formula	space group	system	method	remark	result
YBiO2Se	Cmcm	-	HSE	-	theoretical density 7.604 g/cm^3; mean nearest-neighbour distance 2.458 Å; a-axis length 5.442 Å; b 12.07 Å; lattice parameter c 5.435 Å; mean Bi–neighbor distance (4 nearest neighbors) 2.266 Å
BaCaZn2Sn2 intermetallic	No. 164	(11-20) facet, 4.7 Å film	optPBE-vdW	doubtful: it includes the strain energy of another functional's geometry	surface energy per unit area 0.74 J/m2
WRhPt intermetallic	No. 44	-	PET-OMat-S (machine-learned potential)	-	V/N 15.0 Å3/atom
hafnium titanium molybdenum nitride HfTi2MoN4	No. 164	(11-20) facet, 5.9 Å film	optB88-vdW	doubtful: the cells may differ in a second way, such as a distortion that only some of them made, so their differences needn't come from the stated change	workfunction 3.56 eV